Computed values

BiAlO3 (No. 167) was studied in DFT-PBE (remark: doubtful: it includes the strain energy of another functional's geometry), where its ΔHf equals -1.9 eV/atom.
MgZn2O3 (Cm) (Cm order with 39% unlike pairs) was studied in SevenNet-l3i5+D3(BJ) (machine-learned potential), where its energy difference ΔE with respect to the Cm arrangement having 44% dissimilar-atom pairs equals 0.474 meV atom⁻¹.